{"compound": "splitting of surface-bound Si2H6 into 2 surface-bound SiH3 fragments on molybdenum(110) with a pre-existing chlorine coverage of 5.3 atoms per nm²", "system": "periodic surface cell of 1.12 square nanometres", "method": "r2SCAN+rVV10//rev-vdW-DF2", "remark": "not checked against measurements; an adsorbate has partly split; it may split as it lands; the layer rearranges into a higher form than its reference, and a lower one may exist", "reaction energy with each species adsorbed separately [eV]": -0.76}
{"compound": "[SiF4(OH)(H2O)]⁻ = [SiF4(OH)2]²⁻ + H⁺ (aqueous)", "method": "PBE0-D3(BJ)/SMD//B3LYP-D4 with 12 explicit outer waters", "remark": "the same calculation in ωB97M-V/SMD missed its lab check; the method's mean absolute error on like measurements is 2.2 log units", "pKa value at 25 °C": 8.0}
{"compound": "isolated neutral Se–Te atom pair", "system": "lowest-energy state found, with respect to the isolated atoms", "method": "scalar-relativistic LDA", "remark": "not checked against measurements", "potential energy of interaction with the atoms 1.3 Å apart [eV]": 56.75, "potential energy of interaction with the atoms 1.4 Å apart [eV]": 36.60, "potential energy of interaction with the atoms 1.5 Å apart [eV]": 22.70, "potential energy of interaction with the atoms 1.6 Å apart [eV]": 13.12, "potential energy of interaction with the atoms 1.8 Å apart [eV]": 2.174, "potential energy of interaction with the atoms 2 Å apart [eV]": -2.554}
{"compound": "an SnS-type monolayer of SnTe", "system": "at -2% strain along the armchair axis with the other axis held, uniform polarization reversal at fixed lattice", "method": "DFT-r2SCAN", "remark": "not checked against measurements", "polarisation switching barrier [meV per 4-atom cell]": 9.66}
{"compound": "Pt(111)-supported Mo4 cluster", "system": "no reaction with the surface", "method": "RPBE", "remark": "the same calculation in r2SCAN+rVV10 missed its lab check", "energy of the heaped or upright form less the flat-lying form [eV]": 1.13}
{"compound": "GaP", "system": "Ga-site Cr", "method": "DFT-r2SCAN", "m_loc(Cr), q = -1, PAW-sphere projection [μB]": 3.11, "m_loc(Cr), q = -2, PAW-sphere projection [μB]": 3.36}
{"compound": "five-coordinate site of ScF3(100)", "system": "reaction Sc* + 3 F* + HCl(g) → Sc vacancy + ScF2Cl(g) + HF(g) at a top Sc atom (originally bonded to 5 F), in-plane supercell area: 1.62 nm2", "method": "rev-vdW-DF2//r2SCAN+rVV10", "remark": "r2SCAN+rVV10 missed its lab check on which materials etch; the vacancy's form may be peculiar to r2SCAN+rVV10", "overall reaction energy, normalised to the number of atoms removed [eV]": 5.20}
{"compound": "amorphous InGaZnO4 with 6.9 OH per nm²", "system": "surface Ga atom (bonded to 4 O, and to N of the adsorbate; 1.1 Å below the adsorbate-free surface's top heavy atom) beside the adsorbed product of the step O-In(NMe2)2* + H2O → O-In(NMe2)(OH)* + HNMe2 (earlier: In(NMe2)3 monomer binds at O-H and loses NMe2 as HNMe2), coverage 0.86 per nm²", "method": "r2SCAN ΔSCF on r2SCAN+rVV10 geometries", "remark": "its lab check passed, but had no case like this; one small patch, and a learned potential made the glass; the surface is metastable, as it has a lower form; its calibration, in a metal, may not carry over; the product may have lower forms", "Ga 2p3/2 core-level binding energy (CLBE, from the surface's pre-adsorption vacuum level, aligned to one measured peak) [eV]": 1121.87}